DFT results

According to SevenNet-l3i5 (machine-learned potential), La3Si2 [#127] has a cell volume per atom of 28.0 Å3/atom.

According to DFT-PBE, CHf2N2Ti [#164] has an enthalpy of formation of -1.50 eV atom⁻¹.

At the RPBE level, Ga7YP8 [P3m1] shows an electron effective mass of 0.14 mₑ.

At the DFT-PBEsol level, TiO2 (titanium dioxide) [#62] shows a lowest optical phonon frequency at Γ (imaginary shown as negative) of 22.54 1/cm.

At the DFT-r2SCAN level, MgO5Zn4 [#12] (+2.25% [001] uniaxial strain) (remark: doubtful) shows a hole conductivity effective mass (directional harmonic mean) of 0.901 mₑ.

At the DFT-PBE level, GaMn2Rh [#123] shows a magnetization M of 1.92 μB/atom.

According to PBEsol+D3, InGaSb2 [P3m1] has a bulk modulus B of 49 GPa.

According to DFT-PBEsol, Si2TaZr [#11] has a near-Fermi-level density of states (DOS, window half-width ≈ 0.2 eV) of 0.458 states/eV per atom.

At the DFT-PBEsol level, Al7Ga2P3As6 [Cm] shows a hole conductivity effective mass (directional harmonic mean) of 0.236 mₑ.

At the DFT-PBE level, MnHfSi [Cmcm] shows a magnetization M of 0.40 μB/atom.

At the TPSS level, cubic palladium diselenide (biaxial ε∥ = -0.75%, (110) plane) shows a near-Fermi-level density of states (DOS, window half-width ≈ 0.4 eV) of 0.583 states/eV per atom.

According to DFT-r2SCAN, CRb2SV [#187] has a near-Fermi-level density of states (DOS, window half-width ≈ 0.2 eV) of 0.584 states/eV per atom, a near-EF spin polarization of 56.35 % and a largest local magnetic moment (spin contribution) of 1.225 μB.

At the DFT-PBEsol level, GeHfSi3Ti [#5] (-0.5% [100] uniaxial strain) shows a longest Ge–X distance (X = first-shell neighbor) of 3.313 Å and an avg. transverse strain εT of 0.087 %.

In the lab, Pd (Fm-3m) shows a shear modulus of 43 GPa (polycrystal), a Young's modulus of 112 GPa (fcc, 298 K), a C11 of 227 GPa (cubic, single crystal, 298 K, adiabatic) and a C12 of 176.1 GPa (fcc). At the DFT-PBE level, Pd (palladium) shows a near-Fermi-level density of states (DOS, window half-width ≈ 0.2 eV) of 2.259 states/eV per atom, a mean Fermi speed of 2.783 10⁵ m/s, a polycrystalline shear modulus in the Voigt-Reuss-Hill approximation of 45.51 GPa, an E_VRH of 125.5 GPa, a stiffness matrix element C11 of 206.2 GPa and a stiffness matrix element C12 of 154.7 GPa.

At the DFT-PBEsol level, Pb2ScNbO6 (lead scandium niobate) [#38] (+0.5% [100] uniaxial strain) shows a longest Nb–X distance (X = first-shell neighbor) of 1.958 Å and an avg. transverse strain εT of -0.162 %.

According to PET-OMat-S (machine-learned potential), K4Sb3 [#63] (remark: without LO-TO splitting) has a top zone-centre optical mode of 163 1/cm.